the reaction Rh(C2H4)2(acac)* → Rh(C2H4)2* + acac* on Rh(111) precovered with 10.2 Si per nm² (1.57 nm² cell, acac: acetylacetonate) was studied in harmonic transition-state theory on optB88-vdW//rev-vdW-DF2 (remark: the same calculation in rev-vdW-DF2 missed its lab check on clean surfaces' barriers; the surface itself rearranges; a bond is so stretched that an adsorbate may be little more than its pieces; an adsorbed state may be short-lived; the saddle has no imaginary mode on a rigid slab; may be too fast, as any rise to the separated fragments isn't counted), where its log10 of the forward rate constant in s⁻¹ at 200 °C equals 12.2, its log10 of the forward rate constant in s⁻¹ at 300 °C equals 12.4 and its log10 of the forward rate constant in s⁻¹ at 400 °C equals 12.5.

the reaction Ru(C6H6)(chd)* → Ru(cyclo[CCHCHCHCHCH])(chd)* + H* on Ru(10-15) precovered with 11.8 H per nm² (1.69 nm² cell, chd: 1,3-cyclohexadiene) was studied in harmonic transition-state theory on RPBE//rev-vdW-DF2 (remark: an adsorbate's ring lies on the surface, and has nearly left its metal; may be too fast, as any rise to the separated fragments isn't counted; the reactant is unbound in this method, so this means little), where its log10 of the forward rate constant in s⁻¹ at 200 °C equals 2.5, its log10 of the forward rate constant in s⁻¹ at 300 °C equals 4.5 and its log10 of the forward rate constant in s⁻¹ at 400 °C equals 5.8.

the reaction CH3CCH2N(CH3)CH3* → N(CH3)2* + CH3CCH2* on Al-terminated NiAl(100) was studied in harmonic transition-state theory on rev-vdW-DF2 (remark: this method missed its lab check on barriers), where its log10 of the forward rate constant in s⁻¹ at 200 °C equals 8.1, its log10 of the forward rate constant in s⁻¹ at 300 °C equals 9.4, its log10 of the forward rate constant in s⁻¹ at 400 °C equals 10.4 and its common logarithm of the rate constant of the back reaction in s⁻¹ per site, at 300 °C and unit coverages equals 1.4.

the reaction cyclo[CH(O)CHCHCH2CHCH]* + O* → cyclo[CH(O)CHCHCHCHCH]* + OH* on Ir(100) was studied in harmonic transition-state theory on r2SCAN+rVV10//rev-vdW-DF2 (remark: the same calculation in rev-vdW-DF2 missed its lab check on barriers), where its log10 k_fwd (s⁻¹ per site, unit coverages) at 200 °C equals 3.6, its log10 k_fwd (s⁻¹ per site, unit coverages) at 300 °C equals 5.3, its log10 k_fwd (s⁻¹ per site, unit coverages) at 400 °C equals 6.5 and its common logarithm of the rate constant of the back reaction in s⁻¹ per site, at 300 °C and unit coverages equals 0.4.

CHOH* → CH* + OH* on the Si-terminated HfSi(210) surface (b < c < a) was studied in harmonic transition-state theory on rev-vdW-DF2 (remark: this method missed its lab check on barriers), where its log10 of the forward rate constant in s⁻¹ at 200 °C equals 11.3, its log10 of the forward rate constant in s⁻¹ at 300 °C equals 11.7, its log10 of the forward rate constant in s⁻¹ at 400 °C equals 11.9 and its common logarithm of the rate constant of the back reaction in s⁻¹ per site, at 300 °C and unit coverages equals -2.1.

MoHF4* + H* → MoF4* + H2* on Mo(110) was studied in harmonic transition-state theory on rev-vdW-DF2 (remark: this method missed its lab check on barriers; only an estimate, as no saddle converged), where its log10 k_fwd (s⁻¹ per site, unit coverages) at 200 °C equals 7.3, its log10 k_fwd (s⁻¹ per site, unit coverages) at 300 °C equals 8.3, its log10 k_fwd (s⁻¹ per site, unit coverages) at 400 °C equals 9.0 and its common logarithm of the rate constant of the back reaction in s⁻¹ per site, at 300 °C and unit coverages equals 11.9.

the reaction Al(C2H5)2(dmap)* → Al(C2H5)(dmap)* + C2H5* on Al/Cu-terminated θ-CuAl2(101) (dmap: 1-dimethylamino-2-propoxide) was studied in harmonic transition-state theory on RPBE//rev-vdW-DF2, where its log10 of the forward rate constant in s⁻¹ at 200 °C equals 5.4, its log10 of the forward rate constant in s⁻¹ at 300 °C equals 6.7, its log10 of the forward rate constant in s⁻¹ at 400 °C equals 7.5, its common logarithm of the rate constant of the back reaction in s⁻¹ per site, at 300 °C and unit coverages equals 1.1 and its log10 of the reactive sticking coefficient at 300 °C equals -12.7.

the reaction SiH3CH3* → CH3* + SiH3* on Ni/Si-terminated NiSi(111) precovered with 1.9 dmap per nm² (1.54 nm² cell, dmap: 1-dimethylamino-2-propoxide) was studied in harmonic transition-state theory on optB88-vdW//rev-vdW-DF2 (remark: the same calculation in rev-vdW-DF2 missed its lab check on clean surfaces' barriers; an adsorbed state may be short-lived; the layer has a lower arrangement that the search missed; a lower path, on which other bonds change too, may exist), where its log10 of the forward rate constant in s⁻¹ at 200 °C equals -8.5, its log10 of the forward rate constant in s⁻¹ at 300 °C equals -5.0 and its log10 of the forward rate constant in s⁻¹ at 400 °C equals -2.6.

RhF6* scission to RhF5* + F* on Si-terminated RhSi (011) (MnP structure type, axis convention b < a < c) precovered by 7.6 Cl nm⁻² (cell cross-section 1.58 nm^2) was studied in harmonic transition-state theory on RPBE//rev-vdW-DF2 (remark: the layer rearranges into a higher form than its reference, and a lower one may exist; an adsorbed state may be short-lived; it may split as it lands; may be too fast, as any rise to the separated fragments isn't counted), where its log10 of the forward rate constant in s⁻¹ at 200 °C equals 9.3, its log10 of the forward rate constant in s⁻¹ at 300 °C equals 9.9 and its log10 of the forward rate constant in s⁻¹ at 400 °C equals 10.4.

NiCl(ads) → Ni(ads) + Cl(ads) on NiSi2(111) (Si termination) with 15.6 Ni nm⁻² preadsorbed (cell cross-section 1.15 nm^2) was studied in harmonic transition-state theory on r2SCAN+rVV10//rev-vdW-DF2 (remark: the same calculation in rev-vdW-DF2 missed its lab check on clean surfaces' barriers; the saddle has no imaginary mode on a rigid slab), where its log10 of the forward rate constant in s⁻¹ at 200 °C equals 4.1, its log10 of the forward rate constant in s⁻¹ at 300 °C equals 5.6, its log10 of the forward rate constant in s⁻¹ at 400 °C equals 6.6 and its common logarithm of the rate constant of the back reaction in s⁻¹ per site, at 300 °C and unit coverages equals 11.5.

the reaction Hf(HCl)Cp(NH)Cl* → HfCp(NH)Cl* + HCl* on Hf/N-terminated HfN(100) was studied in harmonic transition-state theory on RPBE//rev-vdW-DF2 (remark: only an estimate, as no saddle converged; a reactant or product has no intact minimum), where its log10 of the forward rate constant in s⁻¹ at 200 °C equals 12.6, its log10 of the forward rate constant in s⁻¹ at 300 °C equals 12.5 and its log10 of the forward rate constant in s⁻¹ at 400 °C equals 12.5.

the reaction Co(CO)4* → Co(CO)3* + CO* on Si-terminated CoSi2(111) precovered with 3.6 CO per nm² (1.12 nm² cell) was studied in harmonic transition-state theory on r2SCAN+rVV10//rev-vdW-DF2 (remark: the same calculation in rev-vdW-DF2 missed its lab check on clean surfaces' barriers; the barrier may be far too high, as the top wasn't joined to the reactant; no saddle, as the path falls straight to the products; may be too fast, as any rise to the separated fragments isn't counted), where its log10 of the forward rate constant in s⁻¹ at 200 °C equals 7.2, its log10 of the forward rate constant in s⁻¹ at 300 °C equals 8.3 and its log10 of the forward rate constant in s⁻¹ at 400 °C equals 9.0.

Within harmonic transition-state theory on rev-vdW-DF2, the reaction H2O* + O* → 2 OH* on Al/Cu-terminated η2-CuAl(001) (axes b < c < a) (remark: this method missed its lab check on barriers) is found to have a log10 k_fwd (s⁻¹ per site, unit coverages) at 200 °C of 11.5, a log10 k_fwd (s⁻¹ per site, unit coverages) at 300 °C of 11.7, a log10 k_fwd (s⁻¹ per site, unit coverages) at 400 °C of 11.8 and a common logarithm of the rate constant of the back reaction in s⁻¹ per site, at 300 °C and unit coverages of 4.6.

the reaction Ti(N(CH3)2)3(Cp)* → Ti(cyclo[CCHCHCHCH])(N(CH3)2)3* + H* on N/Ti-terminated TiN(100) was studied in harmonic transition-state theory on rev-vdW-DF2 (remark: this method missed its lab check on barriers), where its log10 of the forward rate constant in s⁻¹ at 200 °C equals 5.8, its log10 of the forward rate constant in s⁻¹ at 300 °C equals 7.2 and its log10 of the forward rate constant in s⁻¹ at 400 °C equals 8.2.

Within harmonic transition-state theory on rev-vdW-DF2, Cl transfer to the surface (Si2Cl6* → SiCl2SiCl3* + Cl*) on the Si-terminated TaSi2(10-12) slab with a preadsorbed Br layer of 6.5 atoms nm⁻² (cell cross-section 1.53 nm^2) (remark: this method missed its lab check on clean surfaces' barriers; the barrier may be too high, as the path starts above the reactants' lowest state; the layer rearranges into a higher form than its reference, and a lower one may exist; DFT didn't follow the whole path; may be too fast, as any rise to the separated fragments isn't counted) is found to have a log10 of the forward rate constant in s⁻¹ at 200 °C of -11.8, a log10 of the forward rate constant in s⁻¹ at 300 °C of -7.7, a log10 of the forward rate constant in s⁻¹ at 400 °C of -4.7 and a log10 of the reactive uptake coefficient at 300 °C, excluding site blocking by the layer of -21.3.

Within harmonic transition-state theory on r2SCAN+rVV10//rev-vdW-DF2, CH2CHCH2(ad) → CH2CHCH(ad) + H(ad) on Al/Ir-terminated IrAl(110) precovered with 3.9 × 10¹⁴ Al atoms/cm² (cell cross-section 1.02 nm^2) (remark: the same calculation in rev-vdW-DF2 missed its lab check on clean surfaces' barriers; the barrier may be too high, as the path starts above the reactants' lowest state) is found to have a log10 of the forward rate constant in s⁻¹ at 200 °C of 2.0, a log10 of the forward rate constant in s⁻¹ at 300 °C of 3.8, a log10 of the forward rate constant in s⁻¹ at 400 °C of 5.1 and a common logarithm of the rate constant of the back reaction in s⁻¹ per site, at 300 °C and unit coverages of 0.4.

the reaction ZrCp2Cl2* + SiCl3* → ZrCp2Cl* + SiCl4* on Si-terminated ZrSi2(021) (axes c < a < b) was studied in harmonic transition-state theory on r2SCAN+rVV10//rev-vdW-DF2 (remark: the same calculation in rev-vdW-DF2 missed its lab check on barriers), where its log10 k_fwd (s⁻¹ per site, unit coverages) at 200 °C equals -1.0, its log10 k_fwd (s⁻¹ per site, unit coverages) at 300 °C equals 1.2 and its log10 k_fwd (s⁻¹ per site, unit coverages) at 400 °C equals 2.8.

the reaction Ta(NH3)Cp2* → Ta(NH3)(Cp)* + (Cp)* on N-terminated ε-TaN(10-11) was studied in harmonic transition-state theory on RPBE//rev-vdW-DF2 (remark: a much lower path may exist; an earlier saddle may be higher; only an estimate, as no saddle converged), where its log10 of the forward rate constant in s⁻¹ at 200 °C equals 9.1, its log10 of the forward rate constant in s⁻¹ at 300 °C equals 10.1, its log10 of the forward rate constant in s⁻¹ at 400 °C equals 10.8 and its common logarithm of the rate constant of the back reaction in s⁻¹ per site, at 300 °C and unit coverages equals 2.9.

Within harmonic transition-state theory on optB88-vdW//rev-vdW-DF2, W(CH3)6* dissociation to W(CH2)(CH3)5* + H* on the (112) face of Si-terminated tetragonal WSi2 carrying 4.8 CH3 per nm² (cell cross-section 1.24 nm^2) (remark: the same calculation in rev-vdW-DF2 missed its lab check on clean surfaces' barriers; a lower path, on which other bonds change too, may exist; may be too fast, as any rise to the separated fragments isn't counted) is found to have a log10 of the forward rate constant in s⁻¹ at 200 °C of -9.3, a log10 of the forward rate constant in s⁻¹ at 300 °C of -5.5, a log10 of the forward rate constant in s⁻¹ at 400 °C of -2.7 and a log10 of the reactive uptake coefficient at 300 °C, excluding site blocking by the layer of -18.1.

Within harmonic transition-state theory on RPBE//rev-vdW-DF2, the reaction Ru(C6H6)* → Ru(cyclo[CCHCHCHCHCH])* + H* on Al/Ru-terminated RuAl(110) is found to have a log10 of the forward rate constant in s⁻¹ at 200 °C of -0.2, a log10 of the forward rate constant in s⁻¹ at 300 °C of 2.0 and a log10 of the forward rate constant in s⁻¹ at 400 °C of 3.6.

Within harmonic transition-state theory on r2SCAN+rVV10//rev-vdW-DF2, the reaction Al(CH3)3F* → Al(CH3)2F* + CH3* on Pt(111) (remark: the same calculation in rev-vdW-DF2 missed its lab check on barriers; a bond is so stretched that an adsorbate may be little more than its pieces) is found to have a log10 of the forward rate constant in s⁻¹ at 200 °C of 11.0, a log10 of the forward rate constant in s⁻¹ at 300 °C of 11.2, a log10 of the forward rate constant in s⁻¹ at 400 °C of 11.4 and a common logarithm of the rate constant of the back reaction in s⁻¹ per site, at 300 °C and unit coverages of 4.9.

Si2Cl6(ads) → SiCl2SiCl3(ads) + Cl(ads) on C54 TiSi2(111) (Si termination, CH3 precoverage 8.8 nm⁻²) (cell cross-section 1.36 nm^2) was studied in harmonic transition-state theory on rev-vdW-DF2 (remark: this method missed its lab check on clean surfaces' barriers; the surface itself rearranges; may include a further rebuilding of the surface; the barrier may be too low, as DFT didn't follow the whole path; may be too fast, as any rise to the separated fragments isn't counted), where its log10 of the forward rate constant in s⁻¹ at 200 °C equals -2.8, its log10 of the forward rate constant in s⁻¹ at 300 °C equals -0.1, its log10 of the forward rate constant in s⁻¹ at 400 °C equals 1.8 and its log10 of the reactive uptake coefficient at 300 °C, excluding site blocking by the layer equals -13.7.

CHCHC(a) → CHC(a) + CH(a) at the Al-terminated Ni2Al3(10-11) surface was studied in harmonic transition-state theory on optB88-vdW//rev-vdW-DF2 (remark: the same calculation in rev-vdW-DF2 missed its lab check on barriers; a much lower path may exist), where its log10 of the forward rate constant in s⁻¹ at 200 °C equals -2.6, its log10 of the forward rate constant in s⁻¹ at 300 °C equals 0.1, its log10 of the forward rate constant in s⁻¹ at 400 °C equals 2.0 and its common logarithm of the rate constant of the back reaction in s⁻¹ per site, at 300 °C and unit coverages equals -3.6.